Simulation summary

At the r2SCAN level, Ti5Mo3 in Pmm2 shows an a-axis lattice constant of 3.175 Å, a lattice constant b of 6.353 Å and a cell length c of 6.481 Å.
According to PBEsol, the (11-20) facet of rhombohedral LaPdAuIn in R3m (7.1 Å film) has a surface energy of 1.00 J/m2.
At the PBEsol+DMFT level, Mo(Bi)^0 in rhombohedral MoBiF6 in R-3 (32-atom cell) shows a maximum dynamically screened moment of a d shell in the paramagnetic state of 2.882 μ_B and a maximum instantaneous local moment of a d shell of 2.973 μ_B.
According to r2SCAN, a neutral Ac vacancy in K2AcLaS4 in P2/m (32-atom cell) has an avg. 1NN radial relaxation around the defect (+ outward, − inward) of 0.102 Å and a maximum change in position of a host atom of 0.123 Å.
At the HSE06 level, Rh substituting for Ge in Ni2GeO4 in Fd-3m (1 in 4) (remark: doubtful) shows a theoretical widest gap in the density of states around EF of 1.396 eV.
According to PBEsol, a neutral As interstitial in Cs2Sr2AsBi in P4mm (24-atom cell, from the pure elements) has a defect formation enthalpy ΔHf of 0.40 eV.
According to LDA, Pb(In) (6-fold site) in monoclinic In2HfSe3 in P21/m (1 in 8) has an energy of substitution of 0.39 eV.
At the PET-MAD-S 1.6 (machine-learned potential) level, a neutral Ga-on-Zn antisite in YZnGa2 in P4/mmm (32-atom cell, from the pure elements) shows a defect formation enthalpy ΔHf of -0.35 eV.
According to rigid-ion Morse (force field), orthorhombic BaSrSnO4 in Cmc21 (remark: doubtful) has an atomic volume of 15.7 A^3/atom.
At the HSE06 level, the (001) surface of Ca2CdO3 in Immm (5.0 Å film) shows a surface energy of 1.67 J/m2.
At the HSEsol level, a sheet of Mo2S2SeTe in Cm (1 layer) (remark: doubtful) shows a valence band maximum below the vacuum level of 6.10 eV.
At the HISS level, the (001) facet of orthorhombic HfCoGe in Pnma (10.7 Å film) shows a workfunction of 3.62 eV.
According to HSE06, V(O)^0 in rhombohedral monostrontium ruthenate (SrRuO3) in R-3c (30-atom cell, from the pure elements) (remark: doubtful: it includes the strain energy of another functional's geometry) has a defect formation enthalpy ΔHf of 3.42 eV.
At the optB88-vdW level, V(N)^0 in cubic LiSr4B3N6 in Im-3m (28-atom cell, from the pure elements) (remark: doubtful: it includes the strain energy of another functional's geometry) shows a defect formation enthalpy ΔHf of 4.11 eV.
According to r2SCAN+D3(BJ)+SOC, Mg(Ag) in rhombohedral Sc4Ag2CuAl in R-3m (1 in 8) (remark: doubtful: it includes the strain energy of another functional's geometry) has an energy of substitution of 0.43 eV.
At the r2SCAN+D3(BJ)-ATM level, tetragonal Rb2K2OBr2 in I4/mmm shows a theoretical widest gap in the density of states around EF of 1.340 eV and a theoretical occupied-unoccupied gap of 1.340 eV.